First-principles data

* CuAgIrBr6 (space group R3): DFT (LDA) (remark: doubtful: it includes the strain energy of another functional's geometry) mixing energy relative to Ag$_{2}$IrBr$_{6}$ and Cu$_{2}$IrBr$_{6}$ in the R$\bar{3}$ structure 4.167 meV/atom